First-principles data

| compound | symmetry | case | method | calculated Eg (direct) [eV] |
|---|---|---|---|---|
| hafnium zirconium titanium oxide HfZrTi2O8 | I-4 | under biaxial strain of +2.4% in the (001) plane | GW (G₀W₀@PBEsol) | 4.845 |
| calcite-type ZnCO3 | - | under biaxial strain of +1.5% in the (10-10) plane | DFT-PBEsol | 4.466 |